First-principles data

We ran rev-vdW-DF2//r²SCAN+rVV10 on a neutral Pb atom on Si's site in H-covered Si(001)-2×1, strained by +1.5% in its plane (periodic surface cell, 2.44 nm²) (remark: r2SCAN+rVV10 missed its lab check) and found that its ΔE_seg (L9 → L6), <0 favourable is -0.02 eV.
We ran HSE06-D3(BJ)//r²SCAN+rVV10 on a neutral Bi atom on Si's site in H-covered Si(001)-2×1, strained by +3.0% in its plane (2.51 nm² cell) (remark: r2SCAN+rVV10 missed its lab check; its electronic state is in doubt) and found that its ΔE_seg (L9 → L6), <0 favourable is -0.02 eV and its E_seg(L9→L1), that site's H going to ½ H2(g), negative if favourable is -1.26 eV.